First-principles data

OH-terminated amorphous SiO2 (4.1 OH nm⁻²), C atom (in C7H11NZr; bonded to 3 H and N; one of 2 alike) of the adsorbed product of the step O-H* + O-Zr(C5H5)(NMe2)2* → (O)2Zr(C5H5)(NMe2)* + HNMe2 (earlier: ZrCp(NMe2)3 binds at O-H and loses NMe2 as HNMe2), areal coverage of 0.69 per square nanometer by HSE06 ΔSCF on r2SCAN+rVV10 geometries (remark: its lab check passed, but had no case like this; one small patch, and a learned potential made the glass; the surface is metastable, as it has a lower form; the product may have lower forms) → BE(C 1s) relative to E_vac of the surface prior to adsorption (single-line experimental calibration) 291.32 eV
gas-phase dissociation Ti(MeCp)Br3⁻ → Ti(MeCp)Br2⁻ + Br by ωB97M-V//ωB97X-D3(BJ) (remark: not checked against measurements; far from the other functionals) → energy of dissociation at 0 K 3.54 eV
surface reaction SiHN(C(CH3)(NCH3))(CH3)(ads) → Me-amd(ads) + SiH(ads) on Ru(10-11), Me-amd: N,N'-dimethylacetamidinate by rev-vdW-DF2 (remark: not checked against measurements) → reaction energy E_rxn, non-interacting separate adsorbates -0.57 eV
the aqueous cleavage of the Si-O bond of Si(OH)3-OSi(OH)3 (a cluster model of SiO2) by water (helped by H3PO4), 3 further explicit waters, etchant at 1 mol/L, associative path by ωB97M-V/SMD//B3LYP-D4 (remark: this method missed its lab check; in ωB97M-V/SMD it lies below a neighboring minimum, so is no barrier from that side) → Gibbs free energy of the second transition state (H transfer) relative to the separated reactants at 25 °C 77.3 kJ/mol
one Zn atom on free-standing graphene with a four-atom hole (one C and its three neighbours) by RPBE on r2SCAN+rVV10 geometries (remark: not checked against measurements; a lower path may be missing) → activation energy for penetration of the sheet from the site where it lands 1.71 eV
Ge(100)-(2×1), with one H on each dimer atom, reaction SnCl4 → SnCl3* + Cl*, 1.28 nm² cell, gas at 10 Pa by transition-state theory on rev-vdW-DF2//r2SCAN+rVV10 (remark: this method missed its lab check on sticking probabilities; a lower path may exist; with estimated vibrations) → log10 k_fwd (k_fwd in s⁻¹, adsorbed reactant) at 250 °C 0.4
gaseous BBr3(OMe2), name: tribromo(dimethyl ether)boron by ωB97M-V without VV10//ωB97X-D3(BJ) → permanent electric dipole moment 6.17 D
single Ag atom on freestanding monolayer 1H-MoS2 with a V_Mo defect, transition state for permeation through the layer by r2SCAN+rVV10 → ΔE_def(sheet) 0.37 eV